r2SCAN+rVV10 gives one H2 molecule in SiO2 with an amorphous structure (at rest in the lowest-energy site of one cell, centered 3.06 Å from the nearest atom of the pristine glass, shortest contact H–O 2.78 Å) (remark: a learned potential made the glass) a rigid-host harmonic ω_max of the guest of 4360 cm⁻¹, a 2nd highest harmonic vibrational wavenumber of the guest in the rigid glass of 270 cm⁻¹, a 3rd highest harmonic frequency of the guest (host atoms fixed) of 210 cm⁻¹ and an ω_harm of the guest (4th highest mode, fixed host) of 140 cm⁻¹.
r2SCAN+rVV10 predicts that one N2 molecule in organosilicate glass (SiCOH) with CH2 as a quarter of its bridges (modelled as Si32C16O48H32) (at one cell's bottleneck, in a ring of 12 Si, 3 C and 9 O atoms, centred 1.72 Å from the nearest atom of the undisturbed glass, closest contact N to H 2.23 Å, at the transition state) (remark: the glass is a bond-switching model) has a rigid-host harmonic ω_max of the guest of 2490 cm⁻¹, a 2nd highest harmonic vibrational wavenumber of the guest in the rigid glass of 210 cm⁻¹, a 3rd highest harmonic frequency of the guest (host atoms fixed) of 160 cm⁻¹, an ω_harm of the guest (4th highest mode, fixed host) of 100 cm⁻¹ and an ω_harm of the guest (5th highest mode, fixed host) of 50 cm⁻¹.
r2SCAN+rVV10 gives one He atom in hydrogenated amorphous silicon carbonitride (a-SiCN:H, 21 at.% H, Si46N32C26H28 cell) (transition state at the bottleneck of one simulation cell, in a ring of 10 Si, 6 C and 4 N atoms, centered 1.73 Å from the nearest atom of the unperturbed glass, shortest contact He–H 1.93 Å) (remark: the glass is a bond-switching model) a rigid-host harmonic ω_max of the guest of 420 cm⁻¹ and a 2nd highest harmonic vibrational wavenumber of the guest in the rigid glass of 190 cm⁻¹.
r2SCAN+rVV10 gives one CO2 molecule in hydrogenated amorphous silicon carbonitride (SiCN:H) with 39% H (modelled as Si36N22C28H54) (at one cell's bottleneck, centred 2.18 Å from the nearest atom of the undisturbed glass, closest contact O to H 2.37 Å, at the transition state) (remark: the glass is a bond-switching model; for the intact gas, which may also react with the glass; the top is approximate, as no saddle converged) an ω_harm of the guest (7th highest mode, fixed host) of 80 cm⁻¹ and an ω_harm of the guest (8th highest mode, fixed host) of 40 cm⁻¹.
r2SCAN+rVV10 predicts that one H2O molecule in non-crystalline SiC hydrogenated to 42 at.% H (cell formula Si40C44H60) (site of lowest insertion energy in one supercell, nearest atom of the unperturbed glass 2.45 Å from its center, tightest contact H–H 1.74 Å, thermal motion neglected) (remark: the glass is a bond-switching model) has an ω_harm of the guest (7th highest mode, fixed host) of 220 cm⁻¹, an ω_harm of the guest (8th highest mode, fixed host) of 120 cm⁻¹ and an ω_harm of the guest (9th highest mode, fixed host) of 110 cm⁻¹.
r2SCAN+rVV10 predicts that one NO molecule in organosilicate glass (SiCOH) with CH3/Si = 1/3 (Si30C10O55H30 model) (transition state with closest guest–host pair N···H at 2.37 Å, in one cell's bottleneck centred 1.45 Å from the nearest atom of the glass without the guest) (remark: the glass is a bond-switching model; the search can miss sites where the gas takes an electron or reacts) has a rigid-host harmonic ω_max of the guest of 1980 cm⁻¹, a 2nd highest harmonic vibrational wavenumber of the guest in the rigid glass of 210 cm⁻¹, a 3rd highest harmonic frequency of the guest (host atoms fixed) of 160 cm⁻¹, an ω_harm of the guest (4th highest mode, fixed host) of 130 cm⁻¹ and an ω_harm of the guest (5th highest mode, fixed host) of 120 cm⁻¹.
r2SCAN+rVV10 gives one N2 molecule in Ta2O5 with an amorphous structure (guest at the saddle point in one glass model's migration bottleneck, inside a ring with 6 Ta and 6 O members, centred 1.48 Å from the nearest atom before gas insertion, tightest contact N to O 2.38 Å) (remark: a learned potential made the glass; bonds of the glass change; a lower path may be missing) a rigid-host harmonic ω_max of the guest of 2380 cm⁻¹, a 2nd highest harmonic vibrational wavenumber of the guest in the rigid glass of 360 cm⁻¹, a 3rd highest harmonic frequency of the guest (host atoms fixed) of 300 cm⁻¹, an ω_harm of the guest (4th highest mode, fixed host) of 270 cm⁻¹ and an ω_harm of the guest (5th highest mode, fixed host) of 250 cm⁻¹.
r2SCAN+rVV10 predicts that one HF molecule in amorphous H12Si108 (a-Si:H, 10 at.% H) (at one cell's bottleneck, in a ring of 16 Si atoms, centred 1.39 Å from the nearest atom of the undisturbed glass, closest contact H to H 1.22 Å, at the transition state) (remark: a learned potential made the glass; for the intact gas, which may also react with the glass) has a rigid-host harmonic ω_max of the guest of 3110 cm⁻¹, a 2nd highest harmonic vibrational wavenumber of the guest in the rigid glass of 690 cm⁻¹, a 3rd highest harmonic frequency of the guest (host atoms fixed) of 560 cm⁻¹, an ω_harm of the guest (4th highest mode, fixed host) of 330 cm⁻¹ and an ω_harm of the guest (5th highest mode, fixed host) of 180 cm⁻¹.